Relaxed structures from a DFT study of interstitial O near the interface of amorphous HfO2 on amorphous InGa3Zn2O8

They can include metastable forms and reference structures, such as a clean host or a free molecule. Learned potentials proposed many of the starting structures, and made any amorphous part.

A periodic cell (Ga30Hf40In10O161Zn20, charge -2), relaxed in HSE06:
261
Lattice="11 0 0 0 11 0 0 0 25.96" pbc="T T T"
O 6.262 8.381 0.026
Ga 0.896 4.843 0.14
O 0.647 1.332 0.388
Ga 1.807 9.359 0.552
O 4.3 10.989 0.683
O 4.523 5.747 0.764
O 10.278 5.848 0.933
O 0.469 8.114 0.864
O 3.436 8.453 0.917
Zn 4.781 1.892 0.993
In 9.786 2.439 1.11
O 7.725 9.956 1.283
O 1.829 5.508 1.643
Zn 7.309 0.838 1.663
O 7.194 5.841 1.703
Zn 7.083 7.964 1.776
In 9.796 9.794 1.804
O 1.078 10.372 1.956
Ga 1.423 1.281 2.127
Zn 5.705 4.573 2.06
Ga 4.503 9.765 2.095
O 3.169 2.023 2.194
O 6.231 2.618 2.151
Ga 0.515 6.766 2.245
O 0.612 3.014 2.404
O 9.007 7.773 2.357
O 9.371 0.844 2.471
Ga 8.904 5.62 2.526
In 3.47 6.757 2.452
O 8.939 3.729 2.567
Zn 2.616 3.841 2.695
O 5.222 8.072 2.866
O 5.784 0.045 2.968
O 1.728 7.836 3.138
O 4.222 4.903 3.376
O 10.604 5.796 3.539
O 3.361 10.151 3.494
Zn 7.566 2.869 3.61
Zn 4.058 1 3.711
Ga 1.521 9.644 3.726
Ga 0.146 4.063 3.877
O 10.304 9.627 3.957
O 1.182 0.744 4.086
O 8.201 6.045 4.3
Ga 6.755 10.645 4.448
In 10.094 0.775 4.492
In 9.052 7.957 4.489
O 1.88 4.282 4.558
Ga 5.44 7.88 4.714
O 7.095 8.882 4.681
O 8.025 0.96 4.925
O 3.468 6.9 4.887
O 10.245 2.953 5.028
O 6.608 3.568 5.082
Ga 3.441 5.058 5.155
O 3.68 1.957 5.281
Ga 7.22 5.193 5.545
O 1.606 9.286 5.578
O 5.899 6.436 5.709
O 5.855 0.236 5.94
In 1.902 1.237 6.022
Ga 2.759 8.022 6.135
Zn 5.056 2.927 6.156
O 4.573 8.689 6.33
O 9.732 7.896 6.442
O 10.794 0.312 6.546
Ga 7.422 1.104 6.741
Zn 0.023 9.306 6.703
Ga 10.44 3.405 6.792
O 4.058 4.542 6.828
Ga 4.742 10.377 7.093
O 1.039 2.631 7.3
O 10.54 5.148 7.277
O 7.94 5.189 7.264
Zn 5.659 7.218 7.415
O 3.024 10.982 7.377
O 6.3 2.325 7.549
O 9.065 2.336 7.54
Ga 9.102 6.627 7.616
O 2.043 7.435 7.713
O 8.283 10.753 7.737
Ga 9.873 0.654 8.157
O 7.397 7.658 8.199
Zn 0.907 5.899 8.298
O 5.778 10.411 8.583
In 7.663 3.612 8.666
O 0.427 9.785 8.651
Ga 4.167 4.682 8.777
Ga 7.432 9.418 8.843
O 4.529 6.675 8.881
Ga 2.209 10.338 8.91
Zn 1.759 2.679 9.014
O 3.753 2.886 9.143
Zn 5.435 1.552 9.162
O 10.179 6.893 9.198
O 5.982 4.651 9.543
Ga 2.836 7.394 9.464
O 2.367 5.464 9.586
O 3.452 9.185 9.63
O 1.939 0.799 9.938
O 9.863 0.976 9.97
Ga 10.717 8.698 10.011
O 7.153 2.05 10.057
O 8.926 9.294 10.088
In 6.261 6.647 10.221
O 8.816 4.174 10.417
O 6.4 8.844 10.47
O 1.327 7.814 10.592
O 4.781 0.73 10.743
O 1.067 3.179 10.714
Ga 9.508 5.877 10.661
Ga 4.858 9.911 10.721
Ga 8.304 0.965 11.006
Zn 0.454 0.477 11.074
O 8.097 6.864 11.147
In 3.276 2.018 11.223
Ga 1.776 4.794 11.442
Zn 7.153 3.472 11.532
O 3.491 4.043 11.695
O 10.914 5.364 11.684
Ga 7.939 8.799 11.671
O 0.067 9.594 11.782
O 4.998 6.754 11.868
In 10.194 3.213 12.07
O 7.748 10.668 12.174
O 8.276 2.132 12.479
Ga 1.123 8.041 12.495
O 4.623 9.526 12.473
Ga 4.62 5.143 12.553
O 10.857 1.312 12.684
O 2.067 6.316 12.813
O 2.702 0.963 12.894
O 6.154 4.205 12.9
Zn 5.686 8.104 13.232
O 1.17 3.731 13.267
O 10.576 7.442 13.434
O 7.605 8.222 13.37
Zn 10.296 10.403 13.369
Zn 3.397 10.27 13.667
O 9.57 4.323 13.796
Hf 0.205 5.548 13.891
O 2.136 8.665 13.983
Hf 7.37 0.762 14.095
Hf 1.386 1.905 14.077
O 4.287 5.298 14.401
O 5.632 1.976 14.474
Zn 8.892 7.432 14.595
O 8.915 10.626 14.705
Hf 3.143 7.008 14.752
O 0.532 10.902 14.834
Hf 5.721 3.972 14.955
O 4.896 7.993 14.986
O 8.331 2.061 15.341
O 6.116 10.652 15.331
O 10.954 2.479 15.438
O 1.641 5.72 15.353
O 2.735 2.322 15.544
O 3.303 10.63 15.601
O 7.242 4.934 15.698
O 10.086 5.917 15.668
Hf 9.259 3.918 15.846
Hf 9.959 0.802 16.064
Hf 4.607 1.153 16.092
O 7.904 7.753 16.26
Hf 1.56 9.775 16.299
Hf 6.134 8.876 16.495
O 2.643 7.702 16.62
O 5.051 3.31 16.708
O 0.001 8.185 16.763
O 0.899 0.683 17.125
O 0.021 4.119 17.102
Hf 0.733 6.244 17.083
Hf 1.586 2.698 17.222
O 5.447 7.162 17.505
O 9.799 10.391 17.535
O 5.878 1.097 17.65
O 8.546 4.365 17.696
Hf 7.007 5.759 17.717
O 9.545 1.958 17.789
Hf 9.156 8.479 17.799
O 3.334 1.77 18.021
O 4.964 9.643 18.027
O 7.434 9.594 17.963
O 2.135 4.71 18.132
O 2.336 9.835 18.099
Hf 3.671 8.079 18.439
Hf 5.223 2.784 18.743
O 8.237 6.875 18.795
O 10.755 5.797 18.918
Hf 10.099 3.726 18.953
O 5.984 4.7 19.044
Hf 10.165 0.577 19.135
O 0.759 2.177 19.123
O 1.668 7.476 19.057
Hf 6.462 10.898 19.24
Hf 2.779 0.36 19.436
O 10.156 8.391 19.59
O 3.865 6.442 19.689
O 6.904 2.081 19.761
Hf 1.794 5.599 19.92
O 4.675 0.895 20.058
O 0.795 10.784 20.128
O 8.448 10.808 20.093
O 3.361 9.407 20.21
O 8.791 4.561 20.266
O 4.254 3.416 20.444
O 9.692 2.13 20.535
Hf 9.505 6.475 20.502
Hf 0.958 8.763 20.538
O 0.544 4.131 20.623
O 6.209 9.735 20.951
Hf 4.75 5.302 21.133
O 2.416 1.566 21.18
Hf 7.701 3.146 21.248
O 0.417 6.833 21.343
Hf 0.575 2.294 21.405
O 8.119 7.676 21.374
O 6.667 4.887 21.848
O 2.709 5.587 21.763
Hf 8.168 9.635 21.77
Hf 4.455 9.025 21.916
O 10.335 9.456 21.949
Hf 4.268 1.987 22.002
O 5.321 7.142 22.026
O 2.322 8.438 22.183
O 6.279 2.127 22.521
O 9.135 5.686 22.55
O 4.319 10.95 22.572
O 4.277 3.94 22.901
Hf 7.228 6.652 22.929
O 8.72 2.736 22.983
O 0.521 3.388 23.141
Hf 1.668 6.77 23.061
O 0.461 0.906 23.196
O 7.111 8.73 23.427
O 8.7 10.707 23.487
Hf 10.704 10.145 23.742
Hf 9.739 4.279 23.815
O 0.39 8.212 24.015
O 3.218 1.695 24.051
O 4.267 8.906 24.059
Hf 7.14 2.235 24.423
O 3.113 6.326 24.438
O 0.316 5.781 24.497
O 5.795 5.943 24.473
Hf 1.303 2.131 24.636
Hf 3.969 10.853 24.581
O 6.135 0.311 24.75
Hf 4.154 4.461 24.758
O 8.408 6.805 24.765
O 8.055 4.012 24.984
O 1.95 10.323 24.978
Hf 7.51 9.877 25.093
O 5.448 3.021 25.43
Hf 10.201 7.349 25.379
Hf 4.628 7.426 25.372
O 10.701 3.489 25.534
O 2.349 3.796 25.462
O 9.625 9.43 25.508
Zn 7.267 5.545 25.787
O 8.257 1.397 25.923

A periodic cell (Ga30Hf40In10O161Zn20, charge +1, net moment 1 μB), relaxed in HSE06:
261
Lattice="11 0 0 0 11 0 0 0 25.96" pbc="T T T"
Ga 0.847 4.846 0.205
O 0.625 1.314 0.38
Ga 1.806 9.315 0.57
O 4.505 5.729 0.72
O 4.28 10.978 0.664
O 0.604 7.951 0.769
O 3.464 8.451 0.92
Zn 4.743 1.885 1
O 10.245 5.811 0.964
In 9.726 2.421 1.111
O 7.673 9.957 1.32
Zn 7.258 0.845 1.706
O 1.819 5.477 1.693
O 7.18 5.846 1.71
Zn 7.08 7.952 1.796
In 9.75 9.826 1.851
O 0.996 10.325 1.932
Ga 1.383 1.266 2.134
O 6.21 2.599 2.141
Zn 5.717 4.563 2.118
Ga 4.489 9.763 2.102
O 3.132 2.007 2.181
Ga 0.498 6.75 2.274
O 9.052 7.793 2.323
O 0.568 2.998 2.394
O 9.32 0.854 2.482
Ga 8.891 5.577 2.534
In 3.451 6.753 2.461
O 8.874 3.698 2.553
Zn 2.619 3.821 2.707
O 5.212 8.063 2.861
O 5.749 0.038 2.99
O 1.698 7.84 3.144
O 4.222 4.902 3.368
O 3.311 10.158 3.458
Zn 7.549 2.829 3.64
O 10.583 5.767 3.555
Zn 4.031 0.992 3.706
Ga 1.484 9.642 3.731
Ga 0.165 4.048 3.889
O 10.276 9.641 3.992
O 1.157 0.73 4.065
O 8.171 6.056 4.275
In 10.075 0.787 4.513
In 9.047 7.948 4.484
Ga 6.737 10.637 4.463
O 1.894 4.255 4.565
Ga 5.441 7.867 4.708
O 7.093 8.874 4.663
O 8.006 0.964 4.93
O 3.46 6.887 4.874
O 10.24 2.95 5.033
O 6.586 3.576 5.077
Ga 3.453 5.046 5.161
O 3.679 1.95 5.273
Ga 7.215 5.193 5.54
O 1.602 9.288 5.584
O 5.895 6.433 5.714
O 5.864 0.219 5.971
In 1.901 1.229 6.007
Ga 2.754 8.014 6.122
Zn 5.06 2.901 6.161
O 4.568 8.681 6.324
O 9.72 7.891 6.443
O 10.799 0.315 6.55
Zn 0.005 9.308 6.684
Ga 7.432 1.087 6.756
Ga 10.454 3.393 6.798
O 4.071 4.523 6.833
Ga 4.737 10.36 7.106
O 1.055 2.624 7.297
O 10.546 5.135 7.295
O 7.951 5.186 7.255
Zn 5.66 7.233 7.409
O 3.028 10.993 7.369
O 6.32 2.319 7.558
O 9.087 2.325 7.557
Ga 9.136 6.599 7.608
O 2.054 7.415 7.707
O 8.299 10.752 7.773
Ga 9.9 0.648 8.175
O 7.398 7.636 8.247
Zn 0.937 5.884 8.276
O 5.778 10.385 8.602
In 7.699 3.608 8.653
O 0.417 9.802 8.654
Ga 4.224 4.674 8.765
O 4.556 6.649 8.881
Ga 7.453 9.41 8.856
Ga 2.206 10.332 8.882
Zn 1.804 2.659 8.992
Zn 5.487 1.529 9.168
O 3.793 2.882 9.156
O 10.199 6.9 9.202
Ga 2.861 7.382 9.446
O 6.036 4.634 9.567
O 2.384 5.457 9.595
O 3.463 9.172 9.56
O 1.989 0.785 9.944
O 9.898 0.995 9.999
Ga 10.739 8.69 10.005
O 7.192 2.063 10.071
O 8.955 9.311 10.122
In 6.342 6.647 10.174
O 8.87 4.183 10.433
O 6.425 8.843 10.495
O 1.351 7.815 10.599
O 1.093 3.16 10.702
Ga 9.554 5.894 10.671
Ga 4.857 9.892 10.656
O 4.864 0.71 10.773
Ga 8.32 0.956 11.001
Zn 0.492 0.483 11.066
In 3.345 1.998 11.184
O 8.148 6.871 11.202
Ga 1.826 4.778 11.38
Zn 7.215 3.499 11.514
O 3.52 4.016 11.71
O 10.984 5.362 11.678
Ga 7.953 8.824 11.684
O 5.055 6.675 11.816
O 0.14 9.617 11.809
In 10.266 3.192 11.994
O 7.755 10.696 12.202
O 4.463 9.382 12.363
O 8.34 2.134 12.489
Ga 4.694 5.083 12.529
Ga 1.159 8.059 12.489
O 10.972 1.339 12.728
O 2.827 0.978 12.902
O 6.237 4.18 12.942
O 2.118 6.353 12.856
Zn 5.644 8.058 13.095
O 1.253 3.742 13.275
O 10.598 7.426 13.403
O 7.541 8.273 13.382
Zn 10.458 10.457 13.394
Zn 3.397 10.239 13.613
O 9.697 4.243 13.795
Hf 0.267 5.534 13.852
Hf 7.502 0.837 14.074
Hf 1.527 1.933 14.051
O 2.098 8.647 14.084
O 4.348 5.292 14.392
Zn 8.931 7.488 14.465
O 5.785 2.072 14.684
Hf 3.141 6.947 14.721
O 9.037 10.691 14.669
O 4.932 7.936 14.931
O 0.721 10.943 14.89
Hf 5.836 4.069 14.988
O 8.51 2.122 15.335
O 6.191 10.646 15.257
O 1.702 5.611 15.361
O 2.997 2.43 15.451
O 3.398 10.6 15.537
O 7.426 5.053 15.614
O 10.139 5.935 15.642
O 0.306 2.349 15.671
Hf 9.258 4.019 15.802
Hf 10.066 0.801 16.073
Hf 4.615 1.08 16.056
O 7.994 7.933 16.127
Hf 6.212 8.839 16.21
Hf 1.592 9.624 16.261
O 2.659 7.687 16.62
O 0.031 8.111 16.704
O 5.483 3.935 17.001
Hf 1.856 3.09 17.085
O 10.994 4.137 17.135
Hf 0.751 6.205 17.062
O 0.129 10.64 17.356
O 5.525 7.232 17.541
O 8.819 10.265 17.519
O 5.859 1.077 17.656
O 8.491 4.18 17.721
Hf 9.295 8.262 17.737
O 3.542 1.992 17.842
Hf 6.952 5.498 17.794
O 9.593 1.714 17.877
O 7.508 9.795 17.866
O 2.626 10.064 17.927
O 2.197 4.896 18.019
O 5.236 9.386 18.036
O 1.161 1.958 18.549
Hf 3.634 8.07 18.487
O 8.26 6.796 18.714
Hf 5.278 2.838 18.79
Hf 10.11 3.462 18.898
O 10.729 5.9 18.884
O 1.643 7.569 19.042
Hf 10.122 0.169 19.164
Hf 2.673 0.624 19.275
Hf 6.43 0.017 19.383
O 6.138 4.712 19.402
O 10.192 8.844 19.434
O 3.809 6.389 19.654
O 6.905 2.065 19.806
Hf 1.73 5.652 19.932
O 4.605 0.924 19.999
O 0.917 10.797 20.113
O 3.329 9.311 20.172
O 8.344 10.798 20.154
O 0.649 3.943 20.345
O 8.898 4.374 20.264
O 9.994 1.872 20.386
O 4.252 3.43 20.452
Hf 9.457 6.325 20.5
Hf 1.016 8.823 20.59
O 6.179 9.778 21.029
O 2.365 1.677 21.14
Hf 4.682 5.326 21.209
Hf 7.53 3.272 21.319
O 0.358 6.829 21.267
O 8.16 7.662 21.319
Hf 0.544 2.271 21.55
O 2.613 5.603 21.748
Hf 8.182 9.609 21.826
Hf 4.399 9.053 21.909
O 10.359 9.531 21.931
O 6.596 4.917 21.97
O 5.304 7.18 22.003
Hf 4.174 2.021 22.056
O 2.267 8.446 22.232
O 9.094 5.625 22.447
O 6.192 2.14 22.52
O 4.198 10.977 22.548
O 8.65 2.811 22.933
O 4.198 3.988 22.915
Hf 7.234 6.676 22.945
Hf 1.606 6.761 23.115
O 0.46 0.928 23.241
O 0.414 3.461 23.151
O 7.245 8.681 23.488
O 8.722 10.711 23.521
Hf 10.713 10.142 23.789
Hf 9.623 4.36 23.915
O 0.257 8.166 23.959
O 4.298 8.926 24.045
O 3.149 1.714 24.051
Hf 7.076 2.182 24.428
O 3.101 6.371 24.408
O 0.29 5.773 24.529
O 5.793 5.957 24.457
Hf 3.902 10.852 24.58
O 6.073 0.286 24.688
Hf 1.247 2.198 24.682
O 8.495 6.49 24.697
Hf 4.125 4.489 24.814
O 1.901 10.242 24.96
O 8.01 3.886 25.094
Hf 7.507 9.947 25.16
O 5.394 2.991 25.402
Hf 10.165 7.342 25.428
Hf 4.646 7.451 25.376
O 2.311 3.833 25.476
O 10.657 3.484 25.557
O 9.62 9.395 25.561
Zn 7.192 5.468 25.81
O 8.202 1.258 25.884
O 6.323 8.349 25.955

A periodic cell (Ga30Hf40In10O161Zn20, charge -1, net moment 1 μB), relaxed in HSE06:
261
Lattice="11 0 0 0 11 0 0 0 25.96" pbc="T T T"
O 6.228 8.428 0.023
Ga 0.856 4.86 0.145
O 0.637 1.353 0.395
Ga 1.783 9.374 0.559
O 4.275 0 0.674
O 4.49 5.761 0.752
O 10.26 5.854 0.924
O 0.445 8.125 0.861
O 3.41 8.469 0.919
Zn 4.764 1.899 0.991
In 9.765 2.449 1.106
O 7.715 9.972 1.284
O 1.806 5.521 1.642
Zn 7.298 0.855 1.672
O 7.171 5.851 1.693
Zn 7.062 7.975 1.765
In 9.779 9.803 1.815
O 1.048 10.385 1.957
Ga 1.406 1.295 2.141
O 6.216 2.625 2.139
Zn 5.687 4.584 2.062
Ga 4.486 9.776 2.091
O 3.151 2.036 2.19
Ga 0.496 6.778 2.248
O 0.588 3.028 2.401
O 8.987 7.779 2.351
O 9.351 0.859 2.47
Ga 8.879 5.629 2.526
In 3.45 6.766 2.456
O 8.911 3.74 2.551
Zn 2.598 3.854 2.689
O 5.205 8.08 2.86
O 5.77 0.053 2.966
O 1.709 7.848 3.137
O 4.21 4.906 3.367
O 10.581 5.804 3.535
O 3.341 10.168 3.485
Zn 7.548 2.885 3.605
Zn 4.048 1.014 3.707
Ga 1.506 9.654 3.727
Ga 0.135 4.076 3.882
O 10.283 9.635 3.964
O 1.165 0.754 4.087
O 8.178 6.048 4.296
Ga 6.739 10.648 4.447
In 10.078 0.785 4.497
In 9.033 7.958 4.49
O 1.87 4.29 4.556
Ga 5.431 7.875 4.709
O 7.08 8.884 4.678
O 8.016 0.953 4.933
O 3.46 6.896 4.875
O 10.229 2.963 5.029
O 6.599 3.567 5.085
Ga 3.439 5.052 5.153
O 3.673 1.97 5.276
Ga 7.21 5.191 5.552
O 1.594 9.287 5.577
O 5.89 6.436 5.712
O 5.846 0.237 5.944
In 1.897 1.248 6.018
Ga 2.747 8.018 6.121
Zn 5.057 2.915 6.166
O 4.56 8.684 6.325
O 9.718 7.894 6.443
O 10.792 0.32 6.553
Ga 7.421 1.091 6.747
Zn 0.003 9.311 6.689
Ga 10.432 3.403 6.795
O 4.058 4.536 6.826
Ga 4.732 10.371 7.089
O 1.038 2.641 7.3
O 10.533 5.146 7.281
O 7.939 5.18 7.268
Zn 5.65 7.224 7.414
O 3.017 10.988 7.366
O 6.309 2.316 7.559
O 9.073 2.333 7.563
Ga 9.106 6.614 7.617
O 2.04 7.415 7.7
O 8.288 10.755 7.759
Ga 9.883 0.653 8.173
O 7.397 7.645 8.208
Zn 0.912 5.887 8.286
O 0.412 9.78 8.648
O 5.777 10.393 8.575
In 7.67 3.605 8.68
Ga 4.187 4.67 8.768
Ga 7.432 9.408 8.84
O 4.535 6.664 8.886
Ga 2.197 10.329 8.887
Zn 1.775 2.669 9.003
O 3.767 2.871 9.134
Zn 5.459 1.53 9.168
O 10.181 6.885 9.207
Ga 2.839 7.383 9.441
O 5.993 4.641 9.539
O 2.371 5.447 9.583
O 3.444 9.172 9.586
O 1.945 0.784 9.929
O 9.878 0.98 9.998
Ga 10.714 8.684 10.005
O 7.154 2.062 10.089
O 8.926 9.309 10.104
In 6.295 6.631 10.202
O 8.832 4.161 10.443
O 6.399 8.822 10.462
O 1.329 7.788 10.582
O 4.802 0.694 10.742
O 1.122 3.151 10.736
Ga 9.533 5.862 10.679
Ga 4.846 9.878 10.693
Ga 8.293 0.943 10.998
Zn 0.475 0.468 11.084
In 3.3 1.999 11.19
O 8.124 6.857 11.156
Ga 1.83 4.792 11.418
Zn 7.232 3.474 11.588
O 3.529 4.017 11.685
O 10.948 5.307 11.687
Ga 7.927 8.81 11.665
O 0.098 9.585 11.776
O 5.08 6.659 11.886
In 10.284 3.152 12.058
O 7.663 10.685 12.17
O 4.527 9.383 12.407
O 8.362 2.095 12.489
Ga 1.126 8.008 12.473
Ga 4.695 5.054 12.564
O 0.002 1.308 12.755
O 2.087 6.289 12.812
O 2.827 0.938 12.891
O 6.178 4.075 12.995
Zn 5.682 8.054 13.202
O 1.247 3.696 13.33
O 10.579 7.393 13.386
O 7.591 8.237 13.355
Zn 10.417 10.419 13.376
Zn 3.385 10.195 13.624
O 9.678 4.203 13.828
Hf 0.23 5.504 13.878
O 2.09 8.602 14.01
Hf 7.437 0.785 14.089
Hf 1.59 1.898 14.116
O 4.277 5.25 14.399
Zn 8.92 7.47 14.535
O 8.978 10.669 14.629
Hf 3.13 6.943 14.726
O 5.747 1.979 14.757
O 0.616 10.852 14.872
O 4.88 7.929 14.969
Hf 5.686 3.969 15.07
O 8.502 2.108 15.31
O 6.173 10.573 15.283
O 1.636 5.669 15.366
O 3.077 2.447 15.482
O 3.25 10.593 15.523
O 7.298 4.976 15.616
O 10.06 5.949 15.623
O 0.45 2.229 15.761
Hf 9.14 4.043 15.843
Hf 10.013 0.801 16.034
Hf 4.641 0.893 16.154
O 7.921 7.823 16.164
Hf 1.509 9.565 16.253
Hf 6.129 8.8 16.425
O 2.603 7.689 16.602
O 10.923 8.158 16.76
Hf 1.863 3.025 17.137
O 5.389 3.944 17.071
O 10.982 4.152 17.06
Hf 0.675 6.247 17.075
O 9.221 10.409 17.428
O 0.237 10.798 17.395
O 6.017 1.188 17.634
O 5.434 7.153 17.553
O 8.451 4.274 17.747
O 9.631 1.905 17.809
Hf 6.809 5.572 17.804
Hf 9.038 8.365 17.806
O 4.909 9.767 17.788
O 3.541 1.831 17.855
O 2.179 4.863 18.015
O 2.413 9.958 17.973
O 7.292 9.382 18.115
Hf 3.653 8.145 18.432
O 1.172 1.924 18.659
Hf 5.288 2.796 18.817
O 8.188 6.75 18.763
Hf 10.108 3.646 18.904
O 10.755 5.787 18.918
O 1.651 7.545 19.032
Hf 10.12 0.416 19.094
Hf 6.437 10.908 19.228
Hf 2.708 0.502 19.311
O 6.105 4.705 19.456
O 10.117 8.432 19.556
O 3.823 6.443 19.672
O 6.925 2.081 19.827
Hf 1.784 5.648 19.92
O 4.647 0.924 19.987
O 3.371 9.406 20.141
O 0.805 10.78 20.133
O 8.394 10.796 20.076
O 8.915 4.486 20.328
O 9.936 2.017 20.381
O 4.197 3.425 20.447
O 0.731 3.935 20.377
Hf 9.46 6.472 20.484
Hf 0.931 8.789 20.541
O 6.167 9.773 20.957
O 2.399 1.552 21.167
Hf 4.72 5.333 21.166
Hf 7.557 3.3 21.271
O 0.395 6.791 21.3
O 8.085 7.698 21.353
Hf 0.59 2.25 21.473
O 2.66 5.607 21.756
Hf 8.129 9.655 21.771
Hf 4.41 9.062 21.885
O 10.304 9.471 21.939
Hf 4.218 2.011 22.016
O 6.617 4.943 21.994
O 5.284 7.185 22.016
O 2.273 8.458 22.153
O 6.22 2.17 22.533
O 9.108 5.741 22.549
O 4.28 10.977 22.562
O 8.692 2.787 22.885
O 4.224 3.971 22.907
Hf 7.207 6.718 22.962
O 0.494 3.425 23.107
Hf 1.634 6.788 23.068
O 0.439 0.926 23.226
O 7.098 8.77 23.434
O 8.681 10.738 23.481
Hf 10.676 10.154 23.745
Hf 9.704 4.302 23.79
O 3.179 1.714 24.044
O 0.352 8.218 23.998
O 4.23 8.926 24.042
Hf 7.102 2.244 24.413
O 3.081 6.356 24.426
O 0.282 5.792 24.485
O 5.765 5.982 24.483
Hf 3.935 10.864 24.576
O 6.101 0.337 24.737
Hf 1.277 2.163 24.659
Hf 4.129 4.495 24.774
O 8.374 6.824 24.784
O 8.033 4.014 24.956
O 1.917 10.326 24.975
Hf 7.493 9.923 25.107
O 5.425 3.039 25.419
Hf 10.174 7.363 25.383
Hf 4.598 7.462 25.374
O 10.668 3.497 25.511
O 2.318 3.825 25.459
O 9.608 9.446 25.498
Zn 7.237 5.537 25.781
O 8.233 1.395 25.903
